Relaxed structures from a DFT study of the reaction O-H* + SiMe3(NHSiMe3) + H2O → O-SiMe3* + SiMe3(NH2) + H2O (first ligand exchange) on α-cristobalite SiO2(101) with 4.9 single silanols per nm²

They can include metastable forms, forms that only their symmetry keeps from distorting, and reference structures, such as a clean host or a free molecule. Many lattices were held, and may come from another functional. Learned potentials proposed many of the starting structures, and made any amorphous part.

A slab (6 C, 37 H, 1 N, 65 O and 34 Si atoms), relaxed in r2SCAN+rVV10 with the first 40 atoms held:
143
Lattice="12.8567 0 0 -2.0524 12.6918 0 0 0 27.5" pbc="T T F"
H 7.08 2.814 6
H 3.353 5.987 6
H -0.375 9.16 6
H 8.755 12.333 6
H 1.73 0.184 6.474
H 10.859 3.357 6.474
H 7.132 6.53 6.474
H 3.405 9.703 6.474
O 5.86 1.102 7.332
O 2.133 4.275 7.332
O 11.262 7.448 7.332
O 7.535 10.621 7.332
Si 6.589 2.542 7.355
Si 2.862 5.715 7.355
Si -0.866 8.888 7.355
Si 8.264 12.061 7.355
Si 2.254 0.295 7.843
O 9.267 0.518 7.773
Si 11.383 3.467 7.843
O 5.539 3.691 7.773
Si 7.656 6.64 7.843
O 1.812 6.864 7.773
Si 3.929 9.813 7.843
O 10.941 10.037 7.773
O 0 2.816 7.898
O 9.129 5.989 7.898
O 5.402 9.162 7.898
O 1.675 12.335 7.898
Si 5.232 0.017 8.345
O 2.383 1.84 8.29
Si 1.505 3.19 8.345
O 11.512 5.013 8.29
Si 10.634 6.363 8.345
O 7.785 8.186 8.29
Si 6.907 9.536 8.345
O 4.058 11.358 8.29
O 7.806 2.577 8.414
O 4.078 5.75 8.414
O 0.351 8.923 8.414
O 9.481 12.096 8.414
Si 9.11 1.725 8.842
Si 1.642 8.063 8.849
Si 10.78 11.239 8.849
O 10.409 2.681 8.864
Si 5.376 4.89 8.862
O 6.68 5.848 8.865
O 2.956 9.009 8.87
O -0.772 12.191 8.867
O 5.304 0.64 9.829
O 1.569 3.837 9.819
O 10.68 7.011 9.821
O 6.867 10.112 9.866
O 8.956 1.146 10.338
O 1.349 7.486 10.325
O 10.558 10.676 10.347
O 5.202 4.311 10.363
O 0.181 2.087 11.181
O 9.217 5.34 11.204
O 1.901 11.578 11.228
Si 4.673 0.332 11.278
Si 0.929 3.522 11.258
Si 10.04 6.732 11.267
Si 6.33 9.889 11.378
O 5.577 8.469 11.506
O 3.595 1.492 11.605
O -0.132 4.682 11.617
O 9.04 7.936 11.652
Si 9.486 1.387 11.846
O 3.406 6.947 11.824
Si 1.938 7.606 11.825
Si -1.702 10.842 11.843
O 5.327 11.084 11.811
Si 5.681 4.468 11.907
O -0.235 10.197 11.932
O 10.946 0.746 12.088
O 7.178 3.884 12.109
O 9.607 2.953 12.223
Si 12.5 1.086 12.341
Si 8.716 4.296 12.343
O 2.081 9.143 12.304
Si 1.293 10.561 12.343
O -1.581 12.395 12.276
O 5.831 0.403 12.407
O 2.088 3.523 12.386
O 5.749 6.011 12.367
O 11.209 6.699 12.384
Si 4.845 7.357 12.446
O 7.582 9.975 12.41
Si 3.388 2.623 12.746
Si -0.34 5.819 12.75
O 8.435 0.648 12.812
O 4.673 3.599 12.835
O 0.951 6.791 12.827
Si 8.88 9.086 12.775
Si 5.13 12.317 12.838
O 10.167 10.053 12.854
O -0.147 1.81 13.792
O 8.925 4.985 13.811
O 1.431 11.268 13.786
O 4.584 7.848 13.949
H 0.757 1.765 14.141
H 9.832 4.959 14.15
H 3.285 0.935 14.201
O 3.038 1.872 14.154
O -0.683 5.098 14.174
O 8.63 8.41 14.243
H -0.398 4.179 14.264
H 8.676 7.446 14.289
O 5.027 11.818 14.377
H 5.231 8.383 14.483
H 1.755 10.623 14.52
H 7.133 2.274 14.63
H -0.618 8.958 14.553
H 5.978 10.232 14.887
H 2.531 8.691 14.993
H 7.091 9.152 15.062
H 5.546 1.771 15.217
H -0.291 7.374 15.283
O 6.184 9.389 15.327
H 9.669 0.526 15.36
C 6.614 1.774 15.454
C -0.513 8.422 15.501
N 2.208 9.461 15.575
Si 7.273 0.066 15.766
H 11.369 8.452 16
H 3.029 9.811 16.059
C 9.085 0.095 16.178
H 6.749 2.394 16.347
H 0.039 11.508 16.416
H 7.413 11.779 16.373
Si 0.8 9.161 16.593
H 3.181 11.893 16.848
H 9.271 0.697 17.073
C 4.246 11.905 17.099
C 0.278 10.83 17.242
H 4.594 10.878 17.245
H 1.541 7.042 17.646
H 1.059 11.296 17.85
H -0.614 10.741 17.87
C 1.187 8.01 18.01
H 4.353 12.428 18.053
H 0.299 7.829 18.625
H 1.961 8.425 18.664

A slab (6 C, 37 H, 1 N, 65 O and 34 Si atoms), relaxed in r2SCAN+rVV10 with the first 40 atoms held:
143
Lattice="12.8567 0 0 -2.0524 12.6918 0 0 0 27.5" pbc="T T F"
H 7.08 2.814 6
H 3.353 5.987 6
H -0.375 9.16 6
H 8.755 12.333 6
H 1.73 0.184 6.474
H 10.859 3.357 6.474
H 7.132 6.53 6.474
H 3.405 9.703 6.474
O 5.86 1.102 7.332
O 2.133 4.275 7.332
O 11.262 7.448 7.332
O 7.535 10.621 7.332
Si 6.589 2.542 7.355
Si 2.862 5.715 7.355
Si -0.866 8.888 7.355
Si 8.264 12.061 7.355
Si 2.254 0.295 7.843
O 9.267 0.518 7.773
Si 11.383 3.467 7.843
O 5.539 3.691 7.773
Si 7.656 6.64 7.843
O 1.812 6.864 7.773
Si 3.929 9.813 7.843
O 10.941 10.037 7.773
O 0 2.816 7.898
O 9.129 5.989 7.898
O 5.402 9.162 7.898
O 1.675 12.335 7.898
Si 5.232 0.017 8.345
O 2.383 1.84 8.29
Si 1.505 3.19 8.345
O 11.512 5.013 8.29
Si 10.634 6.363 8.345
O 7.785 8.186 8.29
Si 6.907 9.536 8.345
O 4.058 11.358 8.29
O 7.806 2.577 8.414
O 4.078 5.75 8.414
O 0.351 8.923 8.414
O 9.481 12.096 8.414
Si 1.649 8.063 8.849
Si 9.108 1.721 8.851
O 10.409 2.678 8.863
Si 5.378 4.892 8.852
O 6.68 5.848 8.866
O 2.953 9.018 8.869
Si 10.778 11.239 8.853
O -0.773 12.19 8.866
O 5.259 0.626 9.84
O 1.546 3.831 9.823
O 10.673 7.01 9.821
O 6.892 10.188 9.824
O 8.933 1.155 10.35
O 5.181 4.311 10.347
O 1.445 7.454 10.335
O 10.555 10.675 10.351
O 0.121 2.134 11.226
O 9.193 5.346 11.205
O 5.457 8.527 11.246
Si 4.595 0.39 11.291
Si 0.884 3.562 11.262
Si 9.991 6.754 11.255
Si 6.239 9.953 11.28
O 1.703 11.696 11.271
O 3.593 1.623 11.604
O -0.154 4.758 11.59
O 8.981 7.962 11.594
O 5.232 11.149 11.672
Si 9.411 1.38 11.882
Si 5.668 4.521 11.878
Si 1.923 7.675 11.863
Si 11.048 10.856 11.884
O 10.883 0.767 12.131
O 7.144 3.915 12.111
O 3.395 7.062 12.115
O -0.343 10.212 12.07
O 5.786 6.093 12.241
O 2.036 9.239 12.22
O 9.542 2.95 12.254
Si 4.938 7.459 12.349
O -1.668 12.415 12.293
O 5.735 0.392 12.437
Si 12.433 1.118 12.377
O 2.038 3.603 12.397
Si 8.684 4.312 12.352
O 11.148 6.74 12.389
O 7.422 9.945 12.379
Si 1.194 10.614 12.371
Si -0.387 5.876 12.735
Si 8.731 9.076 12.746
O 8.348 0.627 12.821
Si 3.362 2.737 12.755
O 4.63 3.738 12.839
O 0.878 6.891 12.834
O 9.999 10.076 12.84
Si 5.047 12.29 12.827
O -0.192 1.841 13.825
O 8.89 5.028 13.807
O 5.112 8.119 13.835
O 1.43 11.216 13.854
H 6.015 8.313 14.13
O 8.36 8.337 14.149
H 0.709 1.781 14.177
O 3.012 2.019 14.176
H -0.414 4.222 14.239
H 9.774 4.946 14.189
O -0.685 5.148 14.163
H 8.663 7.427 14.263
O 4.996 11.693 14.318
H 3.436 1.171 14.361
H 2.038 10.651 14.398
H 2.742 5.392 14.488
H -0.822 9.186 14.571
H 3.785 9.085 14.683
H 4.265 11.162 14.663
H 4.139 6.259 15.132
H 1.088 7.359 15.098
H 11.179 7.768 15.187
O 3.148 9.625 15.188
C 3.328 5.575 15.396
C -1.251 8.736 15.472
H 2.556 8.956 15.619
H 3.776 4.621 15.691
H 10.78 9.378 15.792
N 1.33 7.581 16.063
H 0.988 10.804 16.527
H 0.413 4.59 16.641
Si 2.249 6.256 16.756
Si 0.037 8.517 16.798
C 1.17 4.863 17.383
C 0.702 10.166 17.367
H 1.78 3.975 17.579
H 3.928 7.748 17.805
H -0.052 10.706 17.949
H 11.683 6.699 18
H 1.583 10.041 18.004
C 3.266 6.951 18.157
H 0.647 5.116 18.309
C -0.711 7.65 18.276
H 3.888 6.176 18.614
H 11.368 8.286 18.712
H 2.635 7.368 18.948
H 0.023 7.451 19.064

A slab (6 C, 37 H, 1 N, 65 O and 34 Si atoms), relaxed in r2SCAN+rVV10 with the first 40 atoms held:
143
Lattice="12.8567 0 0 -2.0524 12.6918 0 0 0 27.5" pbc="T T F"
H 7.08 2.814 6
H 3.353 5.987 6
H -0.375 9.16 6
H 8.755 12.333 6
H 1.73 0.184 6.474
H 10.859 3.357 6.474
H 7.132 6.53 6.474
H 3.405 9.703 6.474
O 5.86 1.102 7.332
O 2.133 4.275 7.332
O 11.262 7.448 7.332
O 7.535 10.621 7.332
Si 6.589 2.542 7.355
Si 2.862 5.715 7.355
Si -0.866 8.888 7.355
Si 8.264 12.061 7.355
Si 2.254 0.295 7.843
O 9.267 0.518 7.773
Si 11.383 3.467 7.843
O 5.539 3.691 7.773
Si 7.656 6.64 7.843
O 1.812 6.864 7.773
Si 3.929 9.813 7.843
O 10.941 10.037 7.773
O 0 2.816 7.898
O 9.129 5.989 7.898
O 5.402 9.162 7.898
O 1.675 12.335 7.898
Si 5.232 0.017 8.345
O 2.383 1.84 8.29
Si 1.505 3.19 8.345
O 11.512 5.013 8.29
Si 10.634 6.363 8.345
O 7.785 8.186 8.29
Si 6.907 9.536 8.345
O 4.058 11.358 8.29
O 7.806 2.577 8.414
O 4.078 5.75 8.414
O 0.351 8.923 8.414
O 9.481 12.096 8.414
Si 9.11 1.722 8.849
Si 1.651 8.062 8.849
O 10.408 2.68 8.863
Si 5.377 4.89 8.85
O 6.678 5.85 8.865
O 2.953 9.02 8.868
Si 10.779 11.238 8.855
O -0.772 12.19 8.866
O 5.221 0.631 9.844
O 1.537 3.868 9.8
O 10.676 7.014 9.819
O 6.89 10.181 9.828
O 8.947 1.151 10.348
O 5.192 4.29 10.341
O 1.462 7.442 10.33
O 10.569 10.674 10.356
O 0.161 2.14 11.199
Si 0.882 3.592 11.239
O 9.182 5.368 11.209
Si 4.599 0.432 11.325
Si 9.993 6.77 11.253
O 5.449 8.555 11.294
Si 6.251 9.969 11.293
O 1.727 11.724 11.354
O -0.187 4.762 11.571
O 8.988 7.987 11.581
O 3.605 1.658 11.678
O 5.249 11.168 11.685
Si 9.45 1.395 11.869
Si 5.686 4.52 11.865
Si 1.932 7.651 11.863
Si 11.074 10.86 11.887
O 10.923 0.789 12.119
O 7.157 3.908 12.117
O 3.407 7.042 12.131
O -0.319 10.215 12.079
O 9.569 2.967 12.226
O 5.827 6.1 12.18
O 2.063 9.221 12.205
O 2.051 3.679 12.344
Si 4.95 7.436 12.349
O -1.641 12.421 12.286
O 5.788 0.453 12.421
Si 12.476 1.136 12.361
Si 8.698 4.317 12.35
O 11.144 6.759 12.392
O 7.442 9.966 12.385
Si 1.221 10.59 12.394
Si -0.397 5.877 12.729
Si 8.751 9.093 12.741
O 8.401 0.639 12.823
Si 3.343 2.81 12.797
O 0.88 6.872 12.818
Si 5.082 12.329 12.819
O 4.639 3.791 12.857
O 10.028 10.079 12.852
O -0.131 1.873 13.796
O 8.92 5.014 13.813
O 5.156 8.01 13.877
O 1.465 11.108 13.912
H 0.79 1.856 14.11
H 9.829 4.967 14.147
O -0.734 5.136 14.142
H 6.079 8.167 14.138
O 8.373 8.337 14.138
O 2.901 2.224 14.227
H -0.409 4.232 14.243
H 6.318 2.477 14.327
H 8.719 7.443 14.259
O 4.997 11.759 14.322
H 2.05 10.519 14.427
H 4.407 11.026 14.581
H 4.007 8.952 14.75
H 3.489 1.733 14.88
H -0.377 12.262 15.124
H 7.504 1.479 15.179
O 3.454 9.656 15.161
C 6.808 2.313 15.29
H 4.755 0.215 15.409
H 7.395 3.211 15.51
H 0.994 0.897 16.09
N 4.361 0.872 16.085
H 3.469 9.509 16.113
C -0.534 12.631 16.14
H 4.098 3.94 16.32
Si 5.594 1.998 16.663
H -1.2 11.927 16.652
H 1.562 10.381 16.763
Si 3.122 0.1 17.072
C 4.755 3.6 17.128
H 5.514 4.374 17.284
C 1.646 11.086 17.596
H 7.055 0.376 17.822
H 4.162 3.532 18.042
H 2.68 11.099 17.955
C 6.536 1.293 18.119
H 2.376 2.111 18.325
H 1.016 10.697 18.403
H 7.297 2.002 18.459
C 2.783 1.133 18.591
H 5.899 1.058 18.976
H 2.021 0.617 19.184
H 3.651 1.288 19.236

A slab (6 C, 37 H, 1 N, 65 O and 34 Si atoms), relaxed in r2SCAN+rVV10 with the first 40 atoms held:
143
Lattice="12.8567 0 0 -2.0524 12.6918 0 0 0 27.5" pbc="T T F"
H 7.08 2.814 6
H 3.353 5.987 6
H -0.375 9.16 6
H 8.755 12.333 6
H 1.73 0.184 6.474
H 10.859 3.357 6.474
H 7.132 6.53 6.474
H 3.405 9.703 6.474
O 5.86 1.102 7.332
O 2.133 4.275 7.332
O 11.262 7.448 7.332
O 7.535 10.621 7.332
Si 6.589 2.542 7.355
Si 2.862 5.715 7.355
Si -0.866 8.888 7.355
Si 8.264 12.061 7.355
Si 2.254 0.295 7.843
O 9.267 0.518 7.773
Si 11.383 3.467 7.843
O 5.539 3.691 7.773
Si 7.656 6.64 7.843
O 1.812 6.864 7.773
Si 3.929 9.813 7.843
O 10.941 10.037 7.773
O 0 2.816 7.898
O 9.129 5.989 7.898
O 5.402 9.162 7.898
O 1.675 12.335 7.898
Si 5.232 0.017 8.345
O 2.383 1.84 8.29
Si 1.505 3.19 8.345
O 11.512 5.013 8.29
Si 10.634 6.363 8.345
O 7.785 8.186 8.29
Si 6.907 9.536 8.345
O 4.058 11.358 8.29
O 7.806 2.577 8.414
O 4.078 5.75 8.414
O 0.351 8.923 8.414
O 9.481 12.096 8.414
Si 9.112 1.724 8.844
Si 1.648 8.062 8.849
O 10.408 2.683 8.864
Si 5.377 4.891 8.854
O 6.679 5.849 8.865
O 2.953 9.018 8.868
Si 10.779 11.238 8.853
O -0.773 12.19 8.866
O 1.534 3.874 9.797
O 10.668 7.019 9.817
O 6.908 10.159 9.837
O 5.229 0.621 9.851
O 8.964 1.146 10.345
O 1.439 7.448 10.328
O 10.556 10.669 10.348
O 5.197 4.303 10.351
O 0.181 2.139 11.205
Si 0.892 3.595 11.241
O 9.181 5.375 11.21
Si 4.594 0.408 11.326
Si 9.993 6.777 11.255
O 5.462 8.541 11.325
Si 6.268 9.945 11.3
O 1.74 11.697 11.345
O -0.184 4.753 11.583
O 8.988 7.991 11.596
O 5.274 11.17 11.649
O 3.612 1.638 11.686
Si 9.487 1.403 11.855
Si 5.69 4.521 11.88
Si 1.928 7.645 11.857
Si 11.088 10.85 11.87
O -0.313 10.183 12.029
O 10.951 0.793 12.129
O 7.166 3.909 12.121
O 3.401 7.016 12.076
O 9.582 2.972 12.213
O 5.819 6.094 12.227
O 2.069 9.207 12.22
O 2.073 3.682 12.331
Si 8.706 4.321 12.35
O -1.612 12.41 12.261
O 5.789 0.42 12.433
Si 12.514 1.124 12.365
O 11.147 6.761 12.389
Si 4.926 7.429 12.378
O 7.446 9.972 12.41
Si 1.215 10.574 12.399
Si -0.396 5.878 12.732
O 8.435 0.633 12.81
Si 3.349 2.797 12.799
O 0.885 6.863 12.82
Si 8.766 9.101 12.757
O 10.038 10.093 12.848
Si 5.109 12.337 12.757
O 4.657 3.762 12.865
O -0.085 1.836 13.808
O 8.941 5 13.817
O 5.035 8.005 13.902
O 1.397 11.117 13.903
H 0.844 1.837 14.108
H 9.857 4.969 14.134
O -0.754 5.147 14.146
O 2.888 2.211 14.221
H 5.93 8.117 14.249
O 8.419 8.371 14.172
H 6.475 2.362 14.281
H -0.385 4.266 14.286
H 8.78 7.488 14.313
O 4.988 11.706 14.27
H 1.975 10.559 14.487
H 5.817 11.712 14.759
H 3.489 1.799 14.925
H 3.552 9 14.963
H 3.899 10.475 15.019
C 6.905 2.346 15.286
O 3.229 9.838 15.329
H 7.562 1.475 15.36
H 7.533 3.237 15.383
H -0.099 12.025 15.43
H 4.805 0.385 15.599
H 4.313 4.26 15.723
H 1.06 0.727 16.065
N 4.39 1.121 16.172
C -0.363 12.567 16.341
Si 5.595 2.336 16.609
C 4.775 4.009 16.683
H 5.526 4.776 16.899
H -0.972 11.904 16.965
Si 3.197 0.432 17.283
H 4.006 4.074 17.455
H 2.247 10.913 17.485
H 2.193 2.601 17.953
H 6.913 0.965 18.205
C 6.422 1.942 18.242
C 1.909 11.682 18.187
C 2.658 1.763 18.479
H 7.193 2.689 18.461
H 2.773 11.996 18.781
H 1.188 11.217 18.866
H 1.901 1.34 19.148
H 5.729 1.932 19.087
H 3.461 2.158 19.106

A slab (6 C, 37 H, 1 N, 65 O and 34 Si atoms), relaxed in r2SCAN+rVV10 with the first 40 atoms held:
143
Lattice="12.8567 0 0 -2.0524 12.6918 0 0 0 27.5" pbc="T T F"
H 7.08 2.814 6
H 3.353 5.987 6
H -0.375 9.16 6
H 8.755 12.333 6
H 1.73 0.184 6.474
H 10.859 3.357 6.474
H 7.132 6.53 6.474
H 3.405 9.703 6.474
O 5.86 1.102 7.332
O 2.133 4.275 7.332
O 11.262 7.448 7.332
O 7.535 10.621 7.332
Si 6.589 2.542 7.355
Si 2.862 5.715 7.355
Si -0.866 8.888 7.355
Si 8.264 12.061 7.355
Si 2.254 0.294 7.843
O 9.266 0.518 7.774
Si 11.383 3.467 7.843
O 5.539 3.691 7.774
Si 7.656 6.64 7.843
O 1.812 6.864 7.774
Si 3.929 9.813 7.843
O 10.942 10.037 7.774
O 0 2.816 7.898
O 9.129 5.989 7.898
O 5.402 9.162 7.898
O 1.675 12.335 7.898
Si 5.232 0.017 8.345
O 2.383 1.84 8.29
Si 1.505 3.19 8.345
O 11.512 5.013 8.29
Si 10.634 6.363 8.345
O 7.785 8.186 8.29
Si 6.907 9.536 8.345
O 4.058 11.358 8.29
O 7.806 2.577 8.414
O 4.078 5.75 8.414
O 0.351 8.923 8.414
O 9.48 12.096 8.414
Si 9.11 1.722 8.849
Si 1.65 8.063 8.85
O 10.409 2.679 8.865
Si 5.378 4.891 8.85
O 6.678 5.85 8.866
O 2.953 9.02 8.869
Si 10.779 11.238 8.855
O -0.772 12.19 8.867
O 5.229 0.628 9.843
O 1.54 3.857 9.807
O 10.681 7.018 9.817
O 6.889 10.181 9.83
O 8.942 1.152 10.349
O 5.195 4.294 10.342
O 1.461 7.45 10.334
O 10.56 10.674 10.354
O 0.171 2.128 11.216
O 9.21 5.349 11.195
Si 4.608 0.423 11.323
Si 0.895 3.578 11.252
Si 10.005 6.758 11.251
O 5.461 8.543 11.292
Si 6.257 9.96 11.297
O 1.743 11.712 11.354
O -0.172 4.747 11.588
O 8.987 7.963 11.586
O 3.611 1.648 11.667
O 5.252 11.152 11.705
Si 9.455 1.383 11.868
Si 5.699 4.514 11.864
Si 1.937 7.652 11.866
Si 11.077 10.846 11.881
O -0.314 10.199 12.049
O 10.928 0.769 12.101
O 7.173 3.905 12.104
O 3.412 7.035 12.12
O 9.58 2.953 12.236
O 5.833 6.091 12.194
O 2.07 9.218 12.224
Si 8.715 4.308 12.342
Si 4.954 7.429 12.348
O -1.636 12.402 12.296
O 5.799 0.454 12.416
Si 12.478 1.115 12.366
O 2.064 3.658 12.358
O 11.157 6.752 12.388
O 7.452 9.953 12.386
Si 1.217 10.585 12.394
Si -0.385 5.872 12.735
Si 8.758 9.076 12.742
O 8.411 0.626 12.827
Si 3.364 2.793 12.795
O 0.891 6.867 12.823
O 10.039 10.057 12.848
Si 5.085 12.325 12.827
O 4.66 3.774 12.855
O -0.155 1.838 13.811
O 8.934 5.019 13.799
O 5.145 8.008 13.876
O 1.415 11.112 13.914
H 9.843 4.973 14.135
H 6.064 8.168 14.147
O 8.386 8.326 14.144
H 0.746 1.776 14.17
O 2.954 2.192 14.228
O -0.728 5.143 14.153
H 6.508 2.423 14.289
H -0.398 4.241 14.263
H 8.715 7.424 14.252
O 4.982 11.774 14.336
H 2.025 10.551 14.429
H 4.398 11.033 14.588
H 3.984 8.958 14.723
H 3.573 1.76 14.881
O 3.435 9.662 15.139
H 7.603 1.512 15.336
C 6.946 2.385 15.29
H -0.338 12.548 15.339
H 7.565 3.28 15.407
H 4.988 0.35 15.57
H 4.352 4.215 15.667
H 3.431 9.494 16.087
N 4.528 1.023 16.185
H 1.243 1.284 16.29
C 1.645 0.268 16.35
Si 5.643 2.322 16.612
C 4.703 3.936 16.665
H 1.55 10.543 16.663
H -1.127 12.354 16.911
H 5.359 4.735 17.024
Si 3.308 0.257 17.192
H 3.833 3.903 17.326
C 1.741 11.173 17.536
H 2.795 11.093 17.82
H 6.887 1.023 18.331
C 6.486 2.039 18.26
H 7.33 2.729 18.357
H 1.142 10.769 18.359
H 3.054 2.237 18.709
C 3.149 1.154 18.824
H 5.827 2.206 19.115
H 2.241 0.802 19.325
H 3.991 0.958 19.492

A slab (3 C, 24 H, 64 O and 33 Si atoms), relaxed in r2SCAN+rVV10 with the first 40 atoms held:
124
Lattice="12.8567 0 0 -2.0524 12.6918 0 0 0 27.5" pbc="T T F"
H 7.08 2.814 6
H 3.353 5.987 6
H -0.375 9.16 6
H 8.755 12.333 6
H 1.73 0.184 6.474
H 10.859 3.357 6.474
H 7.132 6.53 6.474
H 3.405 9.703 6.474
O 5.86 1.102 7.332
O 2.133 4.275 7.332
O 11.262 7.448 7.332
O 7.535 10.621 7.332
Si 6.589 2.542 7.355
Si 2.862 5.715 7.355
Si -0.866 8.888 7.355
Si 8.264 12.061 7.355
Si 2.254 0.295 7.843
O 9.267 0.518 7.773
Si 11.383 3.467 7.843
O 5.539 3.691 7.773
Si 7.656 6.64 7.843
O 1.812 6.864 7.773
Si 3.929 9.813 7.843
O 10.941 10.037 7.773
O 0 2.816 7.898
O 9.129 5.989 7.898
O 5.402 9.162 7.898
O 1.675 12.335 7.898
Si 5.232 0.017 8.345
O 2.383 1.84 8.29
Si 1.505 3.19 8.345
O 11.512 5.013 8.29
Si 10.634 6.363 8.345
O 7.785 8.186 8.29
Si 6.907 9.536 8.345
O 4.058 11.358 8.29
O 7.806 2.577 8.414
O 4.078 5.75 8.414
O 0.351 8.923 8.414
O 9.481 12.096 8.414
Si 10.775 11.238 8.848
Si 9.108 1.72 8.853
O 10.409 2.677 8.864
Si 5.379 4.893 8.854
O 6.681 5.848 8.865
Si 1.65 8.066 8.854
O 2.954 9.02 8.867
O -0.772 12.187 8.868
O 5.253 0.617 9.845
O 1.534 3.833 9.823
O 10.674 7.013 9.818
O 6.925 10.175 9.825
O 10.516 10.661 10.332
O 8.941 1.149 10.355
O 5.193 4.328 10.358
O 1.446 7.497 10.354
O 0.148 2.11 11.236
O 9.22 5.327 11.201
O 5.477 8.513 11.247
Si 4.625 0.381 11.312
Si 0.883 3.553 11.268
Si 10 6.745 11.252
Si 6.269 9.928 11.275
O 1.768 11.667 11.33
O 3.614 1.603 11.635
O -0.17 4.729 11.615
O 8.971 7.938 11.594
O 5.26 11.138 11.625
Si 11.05 10.82 11.849
Si 9.432 1.368 11.886
Si 5.682 4.537 11.891
Si 1.926 7.675 11.891
O -0.34 10.162 11.961
O 10.904 0.753 12.132
O 7.157 3.928 12.122
O 3.406 7.071 12.1
O 9.548 2.935 12.26
O 5.791 6.101 12.281
O 2.022 9.227 12.332
O -1.65 12.373 12.271
O 5.79 0.404 12.432
Si 12.461 1.083 12.377
O 2.051 3.603 12.386
Si 8.705 4.306 12.358
O 11.161 6.752 12.381
Si 4.942 7.472 12.374
O 7.439 9.93 12.391
Si 1.16 10.597 12.384
Si -0.391 5.869 12.745
O 8.378 0.602 12.834
Si 3.373 2.746 12.757
O 4.641 3.745 12.846
O 0.895 6.848 12.83
Si 8.747 9.052 12.751
O 10.026 10.042 12.835
Si 5.085 12.26 12.79
O -0.148 1.766 13.839
O 8.928 5.022 13.808
O 5.094 8.166 13.842
O 1.215 11.249 13.856
H 0.772 1.762 14.146
O 3.004 2.054 14.188
H 9.83 4.971 14.159
O -0.755 5.171 14.173
H 5.99 8.205 14.206
O 8.417 8.321 14.167
O 4.967 11.569 14.246
H -0.38 4.3 14.349
H 8.71 7.406 14.267
H 4.716 10.639 14.279
H 3.464 1.238 14.41
H 0.07 8.456 14.726
H -1.27 9.601 14.88
C -0.316 9.292 15.317
Si 0.913 10.684 15.402
H 2.96 9.301 15.505
H -0.679 12.52 15.856
C 2.526 10.101 16.117
H 3.251 10.917 16.178
H -0.52 8.912 16.324
C 0.215 12.125 16.351
H 2.984 0.251 16.471
H 2.386 9.699 17.125
H -0.083 11.812 17.357

A slab (3 C, 24 H, 64 O and 33 Si atoms), relaxed in r2SCAN+rVV10 with the first 40 atoms held:
124
Lattice="12.8567 0 0 -2.0524 12.6918 0 0 0 27.5" pbc="T T F"
H 7.08 2.814 6
H 3.353 5.987 6
H -0.375 9.16 6
H 8.755 12.333 6
H 1.73 0.184 6.474
H 10.859 3.357 6.474
H 7.132 6.53 6.474
H 3.405 9.703 6.474
O 5.86 1.102 7.332
O 2.133 4.275 7.332
O 11.262 7.448 7.332
O 7.535 10.621 7.332
Si 6.589 2.542 7.355
Si 2.862 5.715 7.355
Si -0.866 8.888 7.355
Si 8.264 12.061 7.355
Si 2.254 0.295 7.843
O 9.267 0.518 7.773
Si 11.383 3.467 7.843
O 5.539 3.691 7.773
Si 7.656 6.64 7.843
O 1.812 6.864 7.773
Si 3.929 9.813 7.843
O 10.941 10.037 7.773
O 0 2.816 7.898
O 9.129 5.989 7.898
O 5.402 9.162 7.898
O 1.675 12.335 7.898
Si 5.232 0.017 8.345
O 2.383 1.84 8.29
Si 1.505 3.19 8.345
O 11.512 5.013 8.29
Si 10.634 6.363 8.345
O 7.785 8.186 8.29
Si 6.907 9.536 8.345
O 4.058 11.358 8.29
O 7.806 2.577 8.414
O 4.078 5.75 8.414
O 0.351 8.923 8.414
O 9.481 12.096 8.414
Si 10.775 11.237 8.849
Si 9.108 1.72 8.854
O 10.409 2.677 8.864
Si 5.379 4.894 8.853
O 6.682 5.848 8.865
Si 1.65 8.066 8.854
O 2.954 9.02 8.866
O -0.773 12.187 8.868
O 5.255 0.629 9.841
O 1.528 3.823 9.829
O 10.67 7.01 9.82
O 6.928 10.178 9.823
O 10.519 10.657 10.334
O 8.934 1.152 10.356
O 5.188 4.333 10.358
O 1.457 7.489 10.352
O 0.109 2.125 11.248
O 9.212 5.323 11.202
O 5.459 8.518 11.227
Si 4.604 0.394 11.299
Si 0.866 3.558 11.272
Si 9.988 6.745 11.25
Si 6.256 9.931 11.263
O 1.729 11.69 11.284
O 3.608 1.627 11.624
O -0.167 4.753 11.612
O 8.954 7.937 11.583
O 5.246 11.14 11.606
Si 9.405 1.364 11.894
Si 5.67 4.549 11.891
Si 1.922 7.696 11.89
Si 11.035 10.823 11.857
O -0.354 10.172 11.994
O 7.142 3.937 12.131
O 3.397 7.092 12.137
O 10.877 0.751 12.151
O 9.523 2.931 12.275
O 5.782 6.115 12.277
O 2.025 9.257 12.288
O -1.675 12.38 12.267
O 5.758 0.395 12.433
Si 12.434 1.087 12.385
O 2.026 3.593 12.401
Si 8.691 4.309 12.362
O 11.142 6.758 12.386
Si 4.939 7.488 12.374
O 7.418 9.928 12.388
Si 1.157 10.622 12.362
Si -0.396 5.892 12.744
Si 8.728 9.049 12.742
O 8.343 0.595 12.833
Si 3.363 2.757 12.758
O 4.623 3.766 12.845
O 0.874 6.89 12.83
O 10.008 10.036 12.833
Si 5.052 12.247 12.78
O 8.915 5.034 13.809
O 5.142 8.199 13.831
O 1.26 11.294 13.817
O -0.168 1.758 13.85
H 0.751 1.742 14.157
O 3.019 2.062 14.192
H 9.816 4.98 14.161
O -0.748 5.19 14.173
H 8.676 7.387 14.243
H 6.048 8.192 14.175
O 8.389 8.306 14.151
H 4.865 10.563 14.228
O 4.896 11.528 14.222
H -0.362 4.324 14.349
H 3.576 1.327 14.472
H 1.247 8.405 15.094
H -1.289 10.049 15.213
H 2.838 9.125 15.353
Si 1.052 10.852 15.412
H -1.238 11.795 15.461
C 1.79 9.165 15.665
C -0.776 10.848 15.758
H 2.951 12.3 16.048
H 3.457 0.412 16.421
C 1.933 12.144 16.42
H 1.745 8.875 16.72
H -0.978 10.702 16.824
H 2.009 11.831 17.465
